Calculated properties

* Gd-Pt-In compound GdPt$_{4}$In (space group F-43m): r2SCAN perceptual lightness L* 81, a* coordinate in CIELAB color space -5, b* 3, C* (CIELAB color) 6
* Rh-Ir-Pd compound Rh$_{2}$IrPd (space group R-3m): r2SCAN perceptual lightness L* 92, a* coordinate in CIELAB color space -1, b* 4, C* (CIELAB color) 4
* titanium platinum antimonide (TiPt$_{5}$Sb) (space group P4/mmm): r2SCAN perceptual lightness L* 85, a* coordinate in CIELAB color space -3, b* 0.00, C* (CIELAB color) 3
* La-Pt-Zn compound LaPt$_{2}$Zn$_{4}$ (space group P4$_{2}$/mnm): r2SCAN perceptual lightness L* 79, a* coordinate in CIELAB color space 4, b* 5, C* (CIELAB color) 7
* Sc-Ru-Pd-Al compound ScRuPdAl (space group F-43m): r2SCAN perceptual lightness L* 73, a* coordinate in CIELAB color space 0.00, b* 3, C* (CIELAB color) 3
* Cr-Ni-Ir compound CrNi$_{2}$Ir (space group I-4m2): r2SCAN perceptual lightness L* 84, a* coordinate in CIELAB color space 0.00, b* 3, C* (CIELAB color) 3
* La$_{3}$Ge$_{3}$Si$_{2}$ (space group Cmcm): r2SCAN perceptual lightness L* 77, a* coordinate in CIELAB color space 2, b* 6, C* (CIELAB color) 6
* Ti-Ru-Pd compound Ti$_{5}$Ru$_{4}$Pd (space group P4/mmm): r2SCAN perceptual lightness L* 79, a* coordinate in CIELAB color space 1, b* -3, C* (CIELAB color) 3
* lanthanum platinum copper phosphide (La$_{2}$Pt$_{4}$CuP$_{3}$) (space group P-4m2): r2SCAN perceptual lightness L* 73, a* coordinate in CIELAB color space 1, b* 3, C* (CIELAB color) 3
* β-AuSe (space group C2/m): r2SCAN+rVV10 perceptual lightness L* 75, a* coordinate in CIELAB color space -2, b* 1, C* (CIELAB color) 2
* alpha-WB (space group I41/amd): r2SCAN perceptual lightness L* 83, a* coordinate in CIELAB color space -2, b* 0.00, C* (CIELAB color) 2
* La$_{4}$PSe$_{3}$ (space group Cmmm): r2SCAN+rVV10 perceptual lightness L* 43, a* coordinate in CIELAB color space -4, b* -16, C* (CIELAB color) 17
* yttrium copper selenide (Y$_{2}$CuSe) (space group Cmcm): r2SCAN perceptual lightness L* 71, a* coordinate in CIELAB color space 6, b* 21, C* (CIELAB color) 22
* ordered CaGa$_{0.5}$Al$_{0.5}$ (space group Cmcm): r2SCAN perceptual lightness L* 80, a* coordinate in CIELAB color space 0.00, b* 4, C* (CIELAB color) 4
* Er-Pt-Sn compound ErPtSn (space group P-62m): r2SCAN perceptual lightness L* 76, a* coordinate in CIELAB color space 1, b* 7, C* (CIELAB color) 7
* Ti-Au-In compound TiAu$_{6}$In$_{2}$ (space group C2/m): r2SCAN perceptual lightness L* 84, a* coordinate in CIELAB color space -1, b* 5, C* (CIELAB color) 5
* In (space group Cmce): r2SCAN perceptual lightness L* 90, a* coordinate in CIELAB color space -3, b* 1, C* (CIELAB color) 3
* Ca-Au-Sn compound Ca$_{2}$Au$_{2}$Sn (space group C2/c): r2SCAN perceptual lightness L* 82, a* coordinate in CIELAB color space -1, b* 4, C* (CIELAB color) 4
* Y-Mg-Al compound YMgAl (space group P6$_{3}$/mmc): r2SCAN perceptual lightness L* 80, a* coordinate in CIELAB color space 2, b* -2, C* (CIELAB color) 3
* CuRh2MgB (space group P4/mmm): r2SCAN perceptual lightness L* 76, a* coordinate in CIELAB color space 4, b* -1, C* (CIELAB color) 4
* Rh-Hf-Ga compound Rh$_{2}$HfGa (space group P4/mmm): r2SCAN perceptual lightness L* 75, a* coordinate in CIELAB color space 3, b* -2, C* (CIELAB color) 3
* Sr-Au-Zn compound SrAu$_{3}$Zn (space group I4mm): r2SCAN perceptual lightness L* 86, a* coordinate in CIELAB color space -3, b* 4, C* (CIELAB color) 5
* Pt5SiBi (space group P4/mmm): r2SCAN perceptual lightness L* 83, a* coordinate in CIELAB color space -3, b* 0.00, C* (CIELAB color) 3
* zirconium ruthenium zinc germanide (ZrRu$_{4}$Zn$_{2}$Ge) (space group P4/mmm): r2SCAN perceptual lightness L* 72, a* coordinate in CIELAB color space 1, b* -3, C* (CIELAB color) 3
* calcium indium oxide (Ca$_{3}$InO) (space group P6$_{3}$/mmc): r2SCAN perceptual lightness L* 77, a* coordinate in CIELAB color space -5, b* 7, C* (CIELAB color) 8
* Y2ScAu (space group Imm2): r2SCAN perceptual lightness L* 76, a* coordinate in CIELAB color space -3, b* 0.00, C* (CIELAB color) 3
* double hexagonal close-packed Y: r2SCAN perceptual lightness L* 77, a* coordinate in CIELAB color space -1, b* 2, C* (CIELAB color) 3
* nickel tin boride (Ni$_{12}$SnB$_{5}$) (space group Immm): r2SCAN perceptual lightness L* 81, a* coordinate in CIELAB color space -1, b* 5, C* (CIELAB color) 5
* MgCu4Al3 (space group P4/mmm): r2SCAN perceptual lightness L* 88, a* coordinate in CIELAB color space -1, b* -2, C* (CIELAB color) 2
* NaLi4Cu3F12 (space group Im-3): r2SCAN perceptual lightness L* 36, a* coordinate in CIELAB color space -4, b* 3, C* (CIELAB color) 5
* NiPtTe2 (space group P3m1): r2SCAN+rVV10 perceptual lightness L* 79, a* coordinate in CIELAB color space -6, b* 23, C* (CIELAB color) 24
* Ta-Mo compound Ta$_{3}$Mo$_{7}$ (space group C2/m): r2SCAN perceptual lightness L* 80, a* coordinate in CIELAB color space 0.00, b* -1, C* (CIELAB color) 1